DFT results

| crystal | case | functional | remark | result |
|---|---|---|---|---|
| CH4 adsorbed on bare Si(100), with buckled dimers (p(2×2)) | coverage 0.85 per nm², intact | r2SCAN+rVV10 | - | E_def(surface) 0.00 eV; adsorbate contribution to the deformation energy 0.00 eV; interaction term of the adsorption energy, with adsorbate and surface in their deformed geometries -0.18 eV; nonlocal dispersion contribution to the adsorption energy -0.10 eV; adsorption ΔZPE 0.02 eV; largest harmonic wavenumber of the adsorbed species 3131 cm^-1 |
| ZnEt2 adsorbed on bare TiN(100) | molecularly adsorbed at 0.56 per nm² | r2SCAN+rVV10 | - | E_def(surface) 0.12 eV; adsorbate contribution to the deformation energy 0.47 eV; interaction term of the adsorption energy, with adsorbate and surface in their deformed geometries -1.87 eV; nonlocal dispersion contribution to the adsorption energy -0.53 eV |
| ZnEt2 adsorbed on bare InP(110) | molecularly adsorbed at 0.68 per nm² | r2SCAN+rVV10 | - | E_def(surface) 0.42 eV; adsorbate contribution to the deformation energy 1.59 eV; interaction term of the adsorption energy, with adsorbate and surface in their deformed geometries -3.20 eV; nonlocal dispersion contribution to the adsorption energy -0.45 eV |
| CF3 adsorbed on bare Ru(0001) | coverage 0.99 per nm², intact | r2SCAN+rVV10 | - | E_def(surface) 0.07 eV; adsorbate contribution to the deformation energy 0.66 eV; interaction term of the adsorption energy, with adsorbate and surface in their deformed geometries -3.12 eV; nonlocal dispersion contribution to the adsorption energy -0.29 eV; adsorption ΔZPE 0.00 eV; largest harmonic wavenumber of the adsorbed species 1123 cm^-1 |
| HNMe2 adsorbed on θ-TaN(0001), with a full layer of NH in the places of the next N | coverage 1.12 per nm², intact | r2SCAN+rVV10 | an idealized termination | E_def(surface) 0.03 eV; adsorbate contribution to the deformation energy 0.00 eV; interaction term of the adsorption energy, with adsorbate and surface in their deformed geometries -0.46 eV; nonlocal dispersion contribution to the adsorption energy -0.27 eV |
| NH2 adsorbed on the clean NiAl(110) surface | molecularly adsorbed at 1.08 per nm² | r2SCAN+rVV10 | - | E_def(surface) 0.26 eV; adsorbate contribution to the deformation energy 0.02 eV; interaction term of the adsorption energy, with adsorbate and surface in their deformed geometries -3.24 eV; nonlocal dispersion contribution to the adsorption energy -0.13 eV; adsorption ΔZPE 0.20 eV; largest harmonic wavenumber of the adsorbed species 3540 cm^-1 |
| Mo(CO)6 adsorbed on a free monolayer of MoS2 | coverage 0.72 per nm², intact | r2SCAN+rVV10 | - | E_def(surface) 0.00 eV; adsorbate contribution to the deformation energy 0.01 eV; interaction term of the adsorption energy, with adsorbate and surface in their deformed geometries -0.38 eV; nonlocal dispersion contribution to the adsorption energy -0.32 eV |
| Hf(NEtMe)4 adsorbed on α-cristobalite SiO2(101) with 4.9 single silanols per nm² | molecularly adsorbed at 0.61 per nm² | r2SCAN+rVV10 | at best metastable, as a reacted form is lower in r2SCAN+rVV10 | E_def(surface) 0.34 eV; adsorbate contribution to the deformation energy 0.26 eV; interaction term of the adsorption energy, with adsorbate and surface in their deformed geometries -1.69 eV; nonlocal dispersion contribution to the adsorption energy -0.66 eV |
| MeOH adsorbed on a free sheet of graphene | molecularly adsorbed at 0.77 per nm² | r2SCAN+rVV10 | - | E_def(surface) 0.00 eV; adsorbate contribution to the deformation energy 0.00 eV; interaction term of the adsorption energy, with adsorbate and surface in their deformed geometries -0.22 eV; nonlocal dispersion contribution to the adsorption energy -0.12 eV; adsorption ΔZPE 0.01 eV; largest harmonic wavenumber of the adsorbed species 3808 cm^-1 |
| Si(OEt)4 adsorbed on fluorinated wurtzite ZnO(10-10), with 11.9 F per nm² | coverage 0.50 per nm², intact | r2SCAN+rVV10 | the surface is metastable, as it has a lower form; a bond of the surface opens | E_def(surface) 1.26 eV; adsorbate contribution to the deformation energy 0.43 eV; interaction term of the adsorption energy, with adsorbate and surface in their deformed geometries -3.67 eV; nonlocal dispersion contribution to the adsorption energy -0.87 eV |
| SiH4 adsorbed on AlN(10-10), with one NH2 on each top Al and one H on each top N | coverage 1.08 per nm², intact | r2SCAN+rVV10 | - | E_def(surface) 0.02 eV; adsorbate contribution to the deformation energy 0.00 eV; interaction term of the adsorption energy, with adsorbate and surface in their deformed geometries -0.28 eV; nonlocal dispersion contribution to the adsorption energy -0.16 eV; adsorption ΔZPE 0.05 eV; largest harmonic wavenumber of the adsorbed species 2237 cm^-1 |
| PhSH adsorbed on bare α-MoO3(010) | molecularly adsorbed at 0.77 per nm² | r2SCAN+rVV10 | the gap nearly closes, so it's sensitive to the cell and method | E_def(surface) 0.02 eV; adsorbate contribution to the deformation energy 0.01 eV; interaction term of the adsorption energy, with adsorbate and surface in their deformed geometries -0.54 eV; nonlocal dispersion contribution to the adsorption energy -0.31 eV |
| ZrCp(NMe2)3 adsorbed on bare Co(0001) | coverage 0.68 per nm², intact | r2SCAN+rVV10 | - | E_def(surface) 0.76 eV; adsorbate contribution to the deformation energy 1.23 eV; interaction term of the adsorption energy, with adsorbate and surface in their deformed geometries -4.50 eV; nonlocal dispersion contribution to the adsorption energy -1.37 eV |
| RuCp2 adsorbed on 4H-SiC(0001), with one H on each top Si atom | molecularly adsorbed at 1.02 per nm² | r2SCAN+rVV10 | - | E_def(surface) 0.00 eV; adsorbate contribution to the deformation energy 0.00 eV; interaction term of the adsorption energy, with adsorbate and surface in their deformed geometries -0.36 eV; nonlocal dispersion contribution to the adsorption energy -0.33 eV |
| WCl5 adsorbed on the clean MgO(100) surface | molecularly adsorbed at 0.71 per nm² | r2SCAN+rVV10 | a bond of the surface opens | E_def(surface) 2.04 eV; adsorbate contribution to the deformation energy 1.36 eV; interaction term of the adsorption energy, with adsorbate and surface in their deformed geometries -6.46 eV; nonlocal dispersion contribution to the adsorption energy -0.52 eV; adsorption ΔZPE 0.03 eV; largest harmonic wavenumber of the adsorbed species 408 cm^-1 |
| SiH2Cl2 adsorbed on fluorinated rutile SnO2(110) with 4.7 terminal and 4.7 bridging F per nm² | molecularly adsorbed at 0.78 per nm² | r2SCAN+rVV10 | at best metastable, as a reacted form is lower in r2SCAN+rVV10 | E_def(surface) 0.01 eV; adsorbate contribution to the deformation energy 0.01 eV; interaction term of the adsorption energy, with adsorbate and surface in their deformed geometries -0.39 eV; nonlocal dispersion contribution to the adsorption energy -0.22 eV; adsorption ΔZPE 0.02 eV; largest harmonic wavenumber of the adsorbed species 2299 cm^-1 |
| Hf(OMe)4 adsorbed on β-Si3N4(0001) with 6.0 NH2 and 6.0 NH per nm² | coverage 0.67 per nm², intact | r2SCAN+rVV10 | - | E_def(surface) 0.38 eV; adsorbate contribution to the deformation energy 0.68 eV; interaction term of the adsorption energy, with adsorbate and surface in their deformed geometries -2.30 eV; nonlocal dispersion contribution to the adsorption energy -0.48 eV |
| SiH2(NEt2)2 adsorbed on bare Ge(100), with buckled dimers (p(2×2)) | molecularly adsorbed at 0.39 per nm² | r2SCAN+rVV10 | - | E_def(surface) 0.29 eV; adsorbate contribution to the deformation energy 0.50 eV; interaction term of the adsorption energy, with adsorbate and surface in their deformed geometries -2.33 eV; nonlocal dispersion contribution to the adsorption energy -0.68 eV |
| N2H4 on the chlorinated rutile TiO2(110) surface carrying 2.6 terminal and 2.6 bridging Cl atoms per nm² | molecularly adsorbed at 0.87 per nm² | r2SCAN+rVV10 | - | E_def(surface) 0.56 eV; adsorbate contribution to the deformation energy 0.26 eV; interaction term of the adsorption energy, with adsorbate and surface in their deformed geometries -3.09 eV; nonlocal dispersion contribution to the adsorption energy -0.34 eV; adsorption ΔZPE 0.12 eV; largest harmonic wavenumber of the adsorbed species 3487 cm^-1 |
| H2O adsorbed on hydroxylated monoclinic HfO2(-111), with 2.3 terminal OH and 2.3 bridging OH per nm² | coverage 0.76 per nm², intact | r2SCAN+rVV10 | - | E_def(surface) 0.27 eV; adsorbate contribution to the deformation energy 0.05 eV; interaction term of the adsorption energy, with adsorbate and surface in their deformed geometries -1.72 eV; nonlocal dispersion contribution to the adsorption energy -0.15 eV; adsorption ΔZPE 0.12 eV; largest harmonic wavenumber of the adsorbed species 3743 cm^-1 |
| AlHMe2 adsorbed on bare Cu(111) | coverage 1.14 per nm², intact | r2SCAN+rVV10 | - | E_def(surface) 0.03 eV; adsorbate contribution to the deformation energy 0.81 eV; interaction term of the adsorption energy, with adsorbate and surface in their deformed geometries -2.58 eV; nonlocal dispersion contribution to the adsorption energy -0.37 eV |
| H2S-adsorbed fluorinated α-Al2O3(1-102) slab with 8.2 terminal and 8.2 bridging F per nm² | molecularly adsorbed at 0.82 per nm² | r2SCAN+rVV10 | the surface is metastable, as it has a lower form; a bond of the surface opens | E_def(surface) 1.74 eV; adsorbate contribution to the deformation energy 0.01 eV; interaction term of the adsorption energy, with adsorbate and surface in their deformed geometries -2.21 eV; nonlocal dispersion contribution to the adsorption energy -0.17 eV; adsorption ΔZPE 0.11 eV; largest harmonic wavenumber of the adsorbed species 2598 cm^-1 |
| BF3 adsorbed on the bare (111) facet of Ir | molecularly adsorbed at 0.98 per nm² | r2SCAN+rVV10 | - | E_def(surface) 0.00 eV; adsorbate contribution to the deformation energy 0.01 eV; interaction term of the adsorption energy, with adsorbate and surface in their deformed geometries -0.34 eV; nonlocal dispersion contribution to the adsorption energy -0.21 eV; adsorption ΔZPE 0.01 eV; largest harmonic wavenumber of the adsorbed species 1428 cm^-1 |
| BF3/monoclinic ZrO2(-111) adsorption system, bare surface | molecularly adsorbed at 0.75 per nm² | r2SCAN+rVV10 | - | E_def(surface) 1.01 eV; adsorbate contribution to the deformation energy 2.59 eV; interaction term of the adsorption energy, with adsorbate and surface in their deformed geometries -6.08 eV; nonlocal dispersion contribution to the adsorption energy -0.26 eV; adsorption ΔZPE 0.03 eV; largest harmonic wavenumber of the adsorbed species 1282 cm^-1 |